PBEsol gives bismuth oxytelluride (I4/mmm) a mean atomic volume of 19.9 Å³ per atom.